DFT results

RPBE on r²SCAN geometries gives the recoil ejection of Mo from the surface of Cl/Mo(110) at a coverage of 4.8 atoms/nm² (Mo pushed directly away from the surface along its normal, 10 Mo-Mo and 2 Mo-Cl bonds holding it, 1.82 Å beneath the uppermost atom, 0.84 nm² cell at 0 K) (remark: the same calculation in r2SCAN missed its lab check on differences between elements' cohesive energies) a frozen-atom removal energy (to take neutral Mo far away with every atom frozen) of 6.61 eV.
ωB97X-D3(BJ) gives the oxidative addition reaction Mo(CH2CHCHCH2)2 + HCl → MoH(CH2CHCHCH2)2Cl in the gas phase (remark: a species has a lower, rearranged form) a Hirshfeld charge on the Mo in the product of 0.53 e.
r²SCAN+rVV10 predicts that Sb2Te3 (space group R-3m) (tetradymite structure, in tension along [2-1-10], other stresses relaxed) has a stiffness of the softest long-wavelength acoustic wave (at 5% tensile strain) of 11.3 GPa.
r²SCAN predicts that a complex of an As dopant on a N site and a Cd dopant on a Ga site in Ga1 N1 (q = +1) (remark: such values missed their lab check) has an initial-state N 1s binding-energy shift from the perfect crystal (mean over 3 atoms 2.6 Å from the defect's centre) of 0.27 eV, an initial-state N 1s binding-energy shift from the perfect crystal (one atom 3.9 Å from the defect's centre) of 0.69 eV and an initial-state N 1s binding-energy shift from the perfect crystal (mean over 3 atoms 4.3 Å from the defect's centre) of 0.63 eV.
HSE06 gives a Si atom (bonded to 2 O at 1.64 to 1.67 Å, 1 C at 1.94 Å and 1 Si at 2.50 Å; 1.4 Å from the defect's centre; 1.3 Å into the amorphous SiO2 from the interface at the C face (000-1) of 4H-SiC) at an O vacancy (charge 0; 1.7 Å into the amorphous SiO2 from the interface at the C face (000-1) of 4H-SiC) in a stack of atomistic model 3 of SiO2 on the basal planes of 4H-SiC (remark: one small model of the interface) an intrinsic-atomic-orbital (IAO) charge of Si (ground state) of 1.21 e.
r²SCAN predicts that Al1 Mo3 (space group Pm-3n, No. 223) (Cr3Si-type, uniaxial tension along [100], other stress components relaxed) (remark: not checked against measurements; in r2SCAN an instability sets in before the peak) has an engineering tensile strain at the peak stress of 27.5 %.
HSE06 gives a Si dangling bond (backed by two Si and one Ge, a model of the Pb1 centre) with added H near the interface of SiO2 on Si0.75Ge0.25(001) strained to Si (1.0 Å into the Si0.75Ge0.25 from interface 1) (remark: one site in one model; a lower structure may be missing; this method missed its lab check) a passivation reaction energy (negative if exothermic) exchanging atoms with H2 molecules (Fermi level at mid-gap of Si0.75Ge0.25) of -1.06 eV.
harmonic transition-state theory on RPBE//rev-vdW-DF2 predicts that the reaction H2* + I* → HI* + H* on Al-terminated Al3Ta(110) precovered with 6.5 I per nm² (simulation cell of 1.4 nm² in the surface plane) (remark: the surface itself rearranges; the layer rearranges into a lower form than its reference; the layer has a lower arrangement that the search missed; the layer rearranges into a higher form than its reference, and a lower one may exist; only an estimate, as no saddle converged) has a log10 of the backward rate constant in s⁻¹ (300 °C, per site at unit coverages) of -0.7.
r²SCAN gives C on P's site at the P core of the Lomer edge dislocation in GaP (space group F-43m) (Burgers vector 1/2⟨110⟩, line along ⟨110⟩, glide plane (001), core structure: 5/7 ring, one defect per 15.4 Å of line) (remark: the crystal between the cell's cores is strongly sheared) a distance from C to its nearest atom (at the core, charge -1) of 1.94 Å, a Löwdin charge of C (at the core, charge -1) of -0.82 e, a distance of its best site from the core's centre (charge -1) of 3.8 Å and an excess Voronoi volume of its best site in the clean core (charge -1) of -10.9 %.
PBEsol on r²SCAN geometries predicts that the recoil ejection of H from the surface of hydroxylated m-ZrO2(001) (7.5 bridging OH nm⁻²) (primary knock-on atom H in the topmost position, 1 H–O bond to the slab, directed along the normal toward vacuum, 1.07 nm² cell, 0 K) (remark: not checked against measurements) has a frozen-atom removal energy (to take neutral H far away with every atom frozen) of 5.33 eV.
PBEsol gives the band of the rock of CH3 bonded to Ga (2 modes per cell) at the reacting site after the step O-GaMe2* + H2O → O-GaMe(OH)* + CH4 (earlier: GaMe3 binds at O-H and loses Me as CH4) on amorphous InGaZnO4 slab bearing 6.9 OH per square nanometer of surface (lateral cell size 1.2 nm²) (remark: not checked against measurements; one small patch, and a learned potential made the glass; the product may have lower forms) an infrared intensity (per cell, field normal to the surface) of 10 km/mol.
r²SCAN gives a Ga atom (bonded to 5 O; 3.71 Å from the defect) at interstitial H (charge +1; as a hydroxyl; nearest metals Ga at 2.4 Å, Ga at 2.5 Å, Ga at 2.7 Å, Ga at 2.7 Å and In at 3.5 Å) in amorphous In-Ga-O with In:Ga = 1:5 (remark: such values missed their lab check; a learned potential made the glass; includes a lasting rearrangement of the glass) a quadrupole coupling C_Q of ⁷¹Ga of -20.9 MHz and a field-gradient asymmetry η of 0.40.
optB86b-vdW predicts that 2L GaS in the parallel AbbA BccB structure (out-of-plane pressure of 1 GPa, stacking labeled bottom to top, anions in uppercase) (remark: not checked against measurements) has an interlayer spacing between the facing atomic planes of 2.968 Å, an electrostatic potential step (vacuum above minus below) of -22.5 mV, an interlayer shear mode of rigid layers of 20.1 cm-1, an interlayer breathing mode of rigid layers of 37.7 cm-1 and a mean electrostatic potential at the upper layer's atoms minus the lower's of -22.2 mV.
r²SCAN ΔSCF on r²SCAN+rVV10 geometries gives a surface Ti atom (bonded to 5 O, and to O of the adsorbate; 1.3 Å below the adsorbate-free surface's top heavy atom; one of 2 alike) beside reacted HCOOH (split into CHO2 (on Ti) and H (on O)) on bare r-TiO2(110) (rutile phase) (areal coverage of 0.87 per square nanometer) (remark: other products may be lower; less sure, as electrons probably drifted into a level that the hole pulls down; less sure for a transition metal in a compound) a core-level Ti 2p3/2 binding-energy shift (relative to the substrate's own line) of 0.21 eV and a final-state (screening) part of the Ti 2p3/2 shift (relative to the substrate's own line) of 0.02 eV.
HSE06 on r²SCAN geometries predicts that an In atom (bonded to 5 O at 2.06 to 2.33 Å) in amorphous indium gallium zinc oxide with an atomic ratio of In:Ga:Zn = 3:1:1 (defect-free, melt-quenched sample 5) (remark: such values missed their lab check, which had only other elements; a learned potential made the glass) has a quadrupole coupling C_Q of ¹¹⁵In of -207 MHz.
HSE06 predicts that a complex of a Cl dopant on an O site and a missing Al atom in alpha-Al2O3 (space group R-3c, No. 167) (energetically preferred configuration in each charge state) (remark: the spin is unsure; not checked against measurements) has a change in formation energy at a hydrostatic volume change of -1.5% (charge 0) of 205 meV, a change in formation energy at a hydrostatic volume change of +1.5% (charge 0) of -216 meV, a change in formation energy at -2% biaxial strain in the (001) plane (charge 0) of 431 meV, a change in formation energy at +2% biaxial strain in the (001) plane (charge 0) of -537 meV, a change in formation energy at -1% strain under uniaxial stress along [100] in the most favourable orientation (charge 0) of -24 meV and a change in formation energy at +1% strain under uniaxial stress along [100] in the most favourable orientation (charge 0) of -175 meV.
RPBE predicts that W at the Σ7 symmetric tilt GB with (321) boundary plane and [-111] rotation axis in fcc Ir (Γ = 1/0.83 atoms/nm²) (remark: the same calculation in r2SCAN missed its lab check) has a segregation energy from a substitutional site in bulk Ir (negative if bound) (most stable site) of -0.01 eV.
r²SCAN-D4/SMD//B3LYP-D4 with 12 explicit outer waters predicts that the formation of [Fe(C2H4NO2)3] and 2 H2O from [Fe(C2H4NO2)2(H2O)2]⁺ and C2H4NO2⁻ in aqueous solution (ligand, in any protonation state: glycinate) (remark: the same calculation in ωB97M-V/SMD missed its lab check; the method's mean absolute error on like measurements is 2.9 log units) has a log10 of the binding constant at 25 °C of 4.4.
HSE06-D3(BJ)//r²SCAN+rVV10 gives the etch step (*Si)2(*SiH)SiH + H2O2(g) → (*Si)(*SiH)SiH(OH) + *Si(OH) (H2O2 breaking the Si-Si back bond; doped with As; As in place of a subsurface Si, two bonds from the site) on hydrogen-passivated Si(100)-2×1 surface with one hydrogen atom on each dimer atom (periodic slab with a lateral area of 1.18 nm²) (remark: a state is metallic, and so sensitive to the k-mesh; its electronic state is in doubt; its k-points omit Γ, so the gap may be too wide) a theoretical gap of the thin slab with its surface states (before the step) of 0.00 eV.
LC-ωPBE-D3(BJ)/SMD//B3LYP-D4 predicts that Si-H bond oxidation by aqueous peracetic acid (Si cluster model SiH(SiH3)F-H) (3 more waters included explicitly, 1 mol dm⁻³ etchant, oxidation proceeds stepwise) (remark: this method missed its lab check; the change with temperature is unreliable) has a log10 of the Eyring rate per bond in s⁻¹ (80 °C, 1 mol/L of etchant) of -3.3.
ωB97X-D3(BJ) predicts that the reactant-side complex in the gas-phase protolytic ligand exchange In(CH3)3 + (CH3)2NNH2 → In(CH3N(CH3)NH)(CH3)2 + CH4 (spin multiplicity 1) has an entropy at 298 K and 1 bar relative to the separated reactants of -182.8 J/(mol K) and a total Hirshfeld charge on the first reactant's atoms of -0.24 e.
LAK on r²SCAN geometries predicts that a Zn atom (bonded to 4 O; 3.14 Å from the defect) at an O vacancy (charge +2; the missing O was bonded to 1 Ga and 2 Zn; nearest metals Zn at 2.4 Å, Zn at 2.5 Å, Ga at 3.0 Å, Zn at 3.1 Å and Ga at 3.3 Å) in amorphous indium gallium zinc oxide with an atomic ratio of In:Ga:Zn = 1:1:2 (remark: such values missed their lab check; a learned potential made the glass) has a quadrupole coupling C_Q of ⁶⁷Zn of 21.1 MHz.
optB88-vdW on rev-vdW-DF2 geometries predicts that an ordered monolayer of the amine C10H6F17N (R-NH2 → RNH2*, R = 1H,1H,2H,2H-perfluorodecyl) on clean copper (100) surface (surface density 3.16 molecules per nm², 1 in each cell) (remark: not checked against measurements) has a reaction energy per molecule (from the uncoated surface and the gas, negative if favourable) of -1.98 eV.
r²SCAN+rVV10 predicts that a C atom (bonded to H, O and 2 C; one of 4 alike) of intact adsorbed Hf(OiPr)4 on amorphous SiO2 bearing 4.1 OH groups per square nanometer (areal coverage of 0.34 per square nanometer) (remark: one small patch, and a learned potential made the glass; the surface is metastable, as it has a lower form; at best metastable, as a reacted form is lower) has a bond length C-H of 1.10 Å, a bond length C-O of 1.42 Å, a bond length C-C of 1.52 Å and a height above the adsorbate-free surface's top heavy atom of 2.5 Å.
r²SCAN on r²SCAN+rVV10 geometries predicts that a V atom (in C6H14O3V; bonded to 3 O, and to 2 O of the surface) of the adsorbed product of the step O-H* + VO(OiPr)3 → O-VO(OiPr)2* + iPrOH on hydroxylated m-HfO2(-111) with terminal and bridging OH coverages of 2.3 and 2.3 nm⁻² (areal coverage of 0.76 per square nanometer) (remark: the product may have lower forms) has a Bader charge of V (ground state) of 2.21 e.
DD-r²SCAN predicts that a complex of a C dopant on a Si site and a Ti dopant on a Si site in beta-Si3N4 (spin magnetic moments of 1 and 0 μB in charge states +1 and 0, respectively, metastable in charge state +1) has a mass-weighted displacement ΔQ between the charge states (+1/0) of 1.24 amu^½ Å and a largest displacement of an atom between the charge states (+1/0) of 0.11 Å.
HSE06 on r²SCAN+rVV10 geometries gives HfO2 (Pbcn, SG 60) with lanthanum at 6.25% of cation sites, charge neutrality being kept by oxygen vacancies at 1.56% of oxygen sites (epitaxially strained to the (001) plane of the polar phase at -2% biaxial strain, in its own lowest-energy orientation, single Hf30La2O63 SQS) (remark: not checked against measurements) a highest filled level relative to the polar Pca21 film's (aligned at the anions) of -0.24 eV and a lowest empty level relative to the polar Pca21 film's (aligned at the anions) of -0.47 eV.
r²SCAN gives a Ga atom (with a share of the trapped electrons; neighbours O at 1.89, 1.91 and 1.97 Å; nearest metal Ga at 2.53 Å; 3.12 Å from the defect) at an O vacancy holding one H (charge -1; as H on metal; the missing O was bonded to 2 Ga and 1 Zn; nearest metals Ga at 1.8 Å, Ga at 1.9 Å, Ga at 3.1 Å, Ga at 3.1 Å and Zn at 3.3 Å) in amorphous Ga-Zn-O with Ga:Zn = 2:1 (remark: a learned potential made the glass; metals trap two of the electrons) a gain of s electrons in the atom's sphere (relative to the same atom without the defect) of 0.09.
PBEsol predicts that Ti-alloyed polar Pca2₁ ZrO2 with Ti on 12.5% of cation sites (ε = -2% (biaxial), (111) film, Zr28Ti4O64 SQS supercell, uniform P reversal, spacer and polar layers trading places) (remark: the same calculation in r2SCAN+rVV10 missed its lab check; real films switch at far lower fields) has an intrinsic coercive field from the path's steepest slope (forward) of 7.8 MV/cm and an intrinsic coercive field from the path's steepest slope (backward) of 6.5 MV/cm.
HSE06 gives a Ni dopant on a Si site in zincblende SiGe (an ordered alloy, charge -1, spin 1/2, about Cs symmetry, nucleus: Ni with 4 Ge at 2.29 to 2.35 Å, part of the defect and with the most spin) (remark: not checked against measurements; not the lowest state that a search found; not HSE06's ground state) a quadrupole coupling eQVzz/h of ⁶¹Ni of -50.5 MHz and a field-gradient asymmetry η of 0.02.
r²SCAN gives Zr at the Rh(111)/β-Si3N4(0001) coincidence interface (substitutional at the Rh site under greatest compression, 1.56 nm² per solute, 25:3 supercell matching, rotation 30°, in-plane strain in Si3N4 of 2% and 2%) (remark: not checked against measurements; an idealized interface, with no sites tried inside the Si3N4) a segregation energy from a substitutional site in bulk Rh (negative if bound) of -0.15 eV.
r²SCAN-D4/SMD//B3LYP-D4 with 12 explicit outer waters gives the aqueous ligand substitution [Hf(C5H7O2)(OH)3(H2O)] + C5H8O2 → [Hf(C5H7O2)2(OH)2(H2O)] + H2O (ligand, in any protonation state: acetylacetonate) (remark: not checked against measurements, and ωB97M-V/SMD's mean absolute error on binding constants is 2.5 log units) a log10 of the equilibrium constant at 25 °C of 7.5.